Calculated properties

MnRb2Cl4F2 [I4/mmm, No. 139]
functional: r2SCAN+U+rVV10 shifted to the HSE06 gap
refractive index at 589 nm (E ⊥ c): 2.12
refractive index along the c axis at 589 nm: 1.69

Bi2Cs3F9 [P321, No. 150]
functional: r2SCAN shifted to the HSE06 gap+SOC
refractive index at 589 nm (E ⊥ c): 1.58
refractive index along the c axis at 589 nm: 1.56